bare non-crystalline InGaZnO4, C atom (bonded to 3 H and N; one of 2 alike) of intact adsorbed SiMe3(NMe2), areal coverage of 0.86 per square nanometer; HSE06 ΔSCF on r2SCAN+rVV10 geometries (remark: its lab check passed, but had no case like this; one small patch, and a learned potential made the glass); C 1s XPS peak position on a binding-energy scale zeroed at the adsorbate-free surface's vacuum level and calibrated with one measured line: 291.63 eV